Task: estimate the r2SCAN+rVV10 result for a Ta interstitial defect in ordered GeSe₀.₂₅S₀.₇₅ [P1̄, triclinic] (ordered phase of the alloy) (remark: this charge state isn't settled).
Answer: nearest-neighbor Ta-S distance (charge state +5) 2.36 angstrom, nearest-neighbor Ta-S distance (charge state +4) 2.37 angstrom, nearest-neighbor Ta-S distance (charge state +3) 2.46 angstrom, nearest-neighbor Ta-S distance (charge state +2) 2.44 angstrom, nearest-neighbor Ta-S distance (charge state +1) 2.24 angstrom and nearest-neighbor Ta-S distance (charge state 0) 2.46 angstrom